Calculated properties

1. LiBa5Nb4O15 (R-3m), neutral missing Nb atom (VNb) (6-fold site), 25-atom simulation cell: r2SCAN mean outward relaxation of the nearest neighbours around the defect 0.191 Å, maximum atomic displacement in the host lattice 0.225 Å
2. Ca3MnN4 (Pmn21), Na substituting for Ca (site 1 of 2), 1 in 12: HSE06 N(E) within ~0.4 eV of EF 0.003 states/eV per atom, net spin magnetization integrated over the cell 3 μ_B, largest on-site spin moment 0.988 μ_B
3. Fe15GaAl4 (P4/mmm): PBEsol+DMFT maximum long-time d-shell magnetic moment in the paramagnetic phase 1.751 μ_B, maximum equal-time d-shell moment 2.307 μ_B
4. AgRh5Co6Al4 (Cm): HSE06 total magnetic moment per atom 0.82 μB per atom
5. Pt4NiCu5, thin (100)-oriented layer, thickness: approx. 13 Å, indexing: ordered cell, substitution: Co for outermost Cu: r2SCAN N(E) within ~0.2 eV of EF 0.565 states/eV per atom, spin polarisation of the electronic states near the Fermi level -44.50 %, largest on-site spin moment 2.254 μ_B
6. Au2Sb (P6_3/mmc), Ga replacing Sb (GaSb), 1/8 substitution: r²SCAN+D3(BJ) N(E) within ~0.4 eV of EF 0.347 states/eV per atom
7. ordered Hf0.75Ti0.25Bi (Pmmn), neutral missing Hf atom (VHf) (next to 5 Bi, 3 Hf and 1 Ti), 32-atom supercell, referenced to the pure elements: MACE-MPA-0 (machine-learned potential) (remark: doubtful: it includes the strain energy of another functional's geometry) formation energy 1.89 eV
8. (10-10)-oriented CaLa2ZrO6 surface (R-3), 5.2 Å thick film: r2SCAN ionization energy 4.89 eV
9. Pd7Cu4In (P-1): SevenNet-0 (machine-learned potential) (remark: without LO-TO splitting) highest phonon wavenumber at q = 0 (without LO–TO splitting) 202 cm^-1
10. SnGe2Te3 (P3m1), neutral missing Ge atom (VGe) (site 1 of 2), 24-atom supercell, referenced to the pure elements: optB88-vdW (remark: doubtful: it includes the strain energy of another functional's geometry) formation energy 0.42 eV
11. VNbCSn (P-3m1), Cr substituting for V, 1 in 8: r²SCAN+rVV10 (remark: doubtful) N(E) within ~0.4 eV of EF 0.567 states/eV per atom, spin polarisation of the electronic states near the Fermi level 1.30 %, net spin magnetization integrated over the cell 1.564 μ_B, largest on-site spin moment 2.150 μ_B
12. Zr4S3OH4Br4 (R3m): SevenNet-l3i5+D3(BJ) (machine-learned potential) G_VRH 18.40 GPa, Young's modulus (Voigt–Reuss–Hill average) 49.00 GPa, elastic constant C11 160.2 GPa, elastic constant C12 86.73 GPa, elastic constant C13 11.80 GPa, elastic constant C33 37.45 GPa